Computed values

With HSE06+rVV10 on r2SCAN+rVV10 geometries, we obtain for one Na atom on suspended single-layer 1T-ZrS$_{2}$ with a closest-spaced pair of V_S, one per face (adsorption minimum, periodically repeated 46-atom sheet) (remark: the spin state depends on the k-mesh) an ε$_{HOMO}$ relative to E$_{vac}$ on the atom's side of -5.25 eV and a lowest unoccupied molecular orbital (LUMO) energy with respect to the vacuum on the atom's side of the sheet of -4.88 eV. With LAK on r2SCAN geometries, we obtain for ZnO (P63mc) with Zr on 2.08% of the Zn sites (8.8×10²⁰ cm⁻³) (periodic array of neutral dopants, at the undoped r2SCAN lattice, no spin-orbit coupling) (remark: not checked against measurements) an average energy above the valence band maximum of the Zr d level in the conduction band of 4.21 eV, a lower edge of the Zr d level in the conduction band relative to the VBM of 4.10 eV, a top of the Zr d states in the conduction band, measured from the valence band maximum of 4.26 eV, a proportion of states occupied in the conduction-band Zr d level of 0.0 % and a Zr-projected weight of the Zr d resonance in the conduction band of 67 %.